Simulation summary

transition-state theory on r2SCAN+rVV10 gives the reaction SiH3CH3(g) → SiH2CH3* + H* (dissociative adsorption) at the two atoms of one dimer (bare Ge and bare Ge) on clean Si0.5Ge0.5(001)-(2×1) with a_in-plane = a_Si (ε = −2.0%) (A = 2.36 nm² per surface cell) (remark: this method missed its lab check on barriers; one random arrangement of the alloy) a log10 of the rate of crossing the barrier in s⁻¹ (from the gas at 1 Torr, per free site, 400 °C) of 1.1, a log10 of the rate of crossing the barrier in s⁻¹ (from the gas at 1 Torr, per free site, 600 °C) of 1.4, a log10 of the rate of crossing the barrier in s⁻¹ (from the gas at 1 Torr, per free site, 800 °C) of 1.7, a log10 of the rate of crossing the barrier in s⁻¹ (from the gas at 1 Torr, per free site, 1000 °C) of 1.9, a log10 of the rate constant of crossing the barrier in s⁻¹ (from the adsorbed state, 400 °C) of 8.1 and a log10 of the rate constant of crossing the barrier in s⁻¹ (from the adsorbed state, 600 °C) of 9.1.